## amorphous Al2O3 with 7.2 OH per nm², reaction EtOH → OEt* + H* (by O-H scission; EtOH = ethanol), 1.11 nm² cell
rev-vdW-DF2//r2SCAN+rVV10 results
remark: not checked against measurements; one patch of a glass that a learned potential made; the product is barely a minimum; the slab has a lower form
reaction energy (from the separated reactants to the adsorbed products): -0.52 eV

## Si$_{27}$C$_{18}$O$_{45}$H$_{54}$ model of organosilicate glass (SiCOH) with a methyl-to-silicon ratio of 2:3, reaction Si-CH3 + NH3 → Si-NH2 + CH4 of one molecule with one Si-CH3 bond, at one 1.83 Å bond picked as typical, with the attacked Si bonded to 3 O and 1 C, and the leaving C to 3 H and 1 Si at angles of 108°, 111° and 113° to the bond
rev-vdW-DF2 on r2SCAN+rVV10 geometries results
remark: the same calculation in r2SCAN+rVV10 missed its lab check on reaction energies; the glass is a bond-switching model
reaction energy (from the free gas and the empty glass, with the by-product removed to the gas, negative if favourable): -0.73 eV

## amorphous SiO$_{2}$ with 4.1 OH per 100 Å² of surface, reaction O-H* + Mo(NtBu)2(NMe2)2 → O-Mo(NtBu)2(NMe2)* + HNMe2 (Mo(NtBu)2(NMe2)2 = bis(tert-butylimido)bis(dimethylamido)molybdenum) at a full inhibitor layer of acetic acid (bound by AcOH + OH* → C2H3O2* + H2O; 3.4 per nm²), 1.45 nm² cell
rev-vdW-DF2//r2SCAN+rVV10 results
remark: not checked against measurements; one patch of a glass that a learned potential made; the slab has a lower form
reaction energy (from the separated reactants to the adsorbed products): -0.08 eV

## the reaction SiClOCH(CH2N(CH3)2)(CH3)* → SiOCH(CH2N(CH3)2)(CH3)* + Cl* on Si-terminated NiSi2(111)
r2SCAN+rVV10//rev-vdW-DF2 results
remark: not checked against measurements
reaction energy (each species adsorbed separately): -0.16 eV

## dissociation of adsorbed SiHCH$_{2}$CHCH$_{2}$ into adsorbed CH$_{2}$CHCH$_{2}$ and SiH on the Si-terminated CoSi$_{2}$(111) surface
r2SCAN+rVV10//rev-vdW-DF2 results
remark: not checked against measurements
reaction energy (each species adsorbed separately): -0.32 eV

## dissociation of adsorbed PF into adsorbed F and P on Co/Si-terminated CoSi(100)
optB88-vdW//rev-vdW-DF2 results
remark: not checked against measurements
reaction energy (each species adsorbed separately): -1.00 eV

## amorphous SiO2 with one OH group to six Si (modelled as Si36O75H6), reaction Si-O + HF → Si-F + H-O of one molecule with one Si-O bond, at one 1.61 Å bond picked as typical, with the attacked Si bonded to 4 O, and the leaving O to 2 Si at an angle of 156° to the bond
PBE0-D3(BJ) on r2SCAN+rVV10 geometries results
remark: the same calculation in r2SCAN+rVV10 missed its lab check on reaction energies; the glass is a bond-switching model; the attacked bond doesn't fully break
reaction energy (from the free gas and the empty glass, negative if favourable): 0.14 eV

## CH$_{2}$CHC(O)CHCHCHC* + O* -> CH$_{2}$CHC(O)CHCCHC* + OH* on Rh (111)
rev-vdW-DF2 results
remark: not checked against measurements
reaction energy (each species adsorbed separately): 0.36 eV

## Si(100)-(2×1) passivated with one H per dimer atom (two per dimer), etch step F2(g) → F (on a further Si and a further Si) + F (on the site's own Si), with the surface's Si-Si parted (the first reaction of F2 near the Si-Si dimer bond of (*Si)2(*SiH)SiH), 1.18 nm² cell
rev-vdW-DF2//r2SCAN+rVV10 results
remark: not checked against measurements
reaction energy (from the separated reactants to the product): -5.72 eV

## splitting of chemisorbed AlBrI into adsorbed AlI and a bromine adatom on Al-terminated Al$_{3}$Ti(110)
optB88-vdW//rev-vdW-DF2 results
remark: this method puts whole depositions too far uphill
reaction energy (each species adsorbed separately): 0.34 eV

## PO* + * → O* + P* on Ru(0001), with * a surface site
r2SCAN+rVV10//rev-vdW-DF2 results
remark: not checked against measurements
reaction energy (each species adsorbed separately): -0.94 eV

## Al(CH$_{3}$CH(CH$_{2}$)CH$_{3}$)Br_ads → Al(CH$_{3}$CH(CH$_{2}$)CH$_{3}$)_ads + Br_ads on Al$_{3}$Ta(110) (Al termination)
RPBE//rev-vdW-DF2 results
remark: this method puts whole depositions too far uphill
reaction energy (each species adsorbed separately): 0.30 eV